## Mo3K2O10 in C2/c, #15
PBE+D3 results
a: 14.146 Å
cell length b: 7.972 Å
lattice parameter c: 8.855 Å
unit-cell angle β: 99.31 deg

## rock-salt MgS in Fm-3m
HSE06+D3 results
a: 5.114 Å
lab value: a = 5.19 Å (NaCl, 298 K)